First-principles data

HSE06 on r²SCAN geometries predicts that 1.85 at.% P-substituted Ge (Fd-3m, impurity density 8.1×10²⁰ cm⁻³) (periodic charge-neutral doping, pristine r2SCAN lattice constants, SOC not included, using the L-valley conduction band edge) (remark: not checked against measurements; the Fermi level is uncertain; the sampled k-points may miss some valleys) has an EF − EC of 0.473 eV.
r²SCAN gives InGaZnO4:Sn (R3m, 25% substitution on the In site, [Sn] = 3.1×10²¹ cm⁻³) (layered Ga/Zn ordering, periodically repeated neutral impurities, r2SCAN lattice of the pure host crystal, spin-orbit coupling not included) (remark: not checked against measurements) a penetration of the Fermi level into the rigid conduction band of the undoped host filled with as many electrons of 1.979 eV and a density of states at EF with the host bands unperturbed and EF shifted to give the same electron concentration of 3.4e+21 per eV per cm³.
TASK on r²SCAN geometries gives Si3Ge:P (space group P-4m2, 12.5% of Ge sites, [P] = 1.5×10²¹ cm⁻³) (ordered alloy, periodically repeated neutral dopants, lattice constants fixed at the undoped r2SCAN values, no SOC) (remark: not checked against measurements; the sampled k-points may miss some valleys) an EF − EC of 0.612 eV.
TASK on r²SCAN geometries gives 0.781 at.% As-substituted Ge (Fd-3m, impurity density 3.4×10²⁰ cm⁻³) (periodic charge-neutral doping, pristine r2SCAN lattice constants, SOC not included, using the L-valley conduction band edge) (remark: not checked against measurements) a penetration of the Fermi level into the rigid conduction band of the undoped host filled with as many electrons of 0.275 eV and a density of states at EF with the host bands unperturbed and EF shifted to give the same electron concentration of 2e+21 per eV per cm³.
LAK on r²SCAN geometries predicts that SnO2:Cl (P42/mnm, 1.56% of O sites, [Cl] = 8.6×10²⁰ cm⁻³) (ordered uncharged dopants of point symmetry mm2, r2SCAN-optimized lattice of the undoped material, spin-orbit effects ignored) (remark: not checked against measurements; another form is close in energy, and other methods may prefer it) has a height of the Fermi level above the conduction band bottom in the undoped crystal with the same free-electron density and a uniform neutralising background of 1.076 eV.
r²SCAN predicts that GaAs (F-43m) with 6.25% of the Ga atoms replaced by Si (1.4×10²¹ cm⁻³) (periodic charge-neutral doping, pristine r2SCAN lattice constants, SOC not included) (remark: not checked against measurements) has a penetration of the Fermi level into the rigid conduction band of the undoped host filled with as many electrons of 0.879 eV and a density of states at EF with the host bands unperturbed and EF shifted to give the same electron concentration of 7.6e+21 per eV per cm³.
HSE06 on r²SCAN geometries gives Ta-doped In2O3 (Ia-3, 9.5×10²⁰ cm⁻³, 3.12% of In sites substituted) (dopants: neutral and periodic, site neighbors: 6 O, lattice: undoped r2SCAN, site symmetry: 2, SOC: off) (remark: not checked against measurements; another form is close in energy, and other methods may prefer it) an EF − EC of 1.693 eV.
r²SCAN predicts that zinc-blende SiC (3C, F-43m) with 6.25% As substitution on the Si sublattice (3.0×10²¹ dopants/cm³) (periodic charge-neutral doping, pristine r2SCAN lattice constants, SOC not included) (remark: not checked against measurements) has a height of the Fermi level above the conduction band bottom in the undoped crystal with the same free-electron density and a uniform neutralising background of 0.963 eV.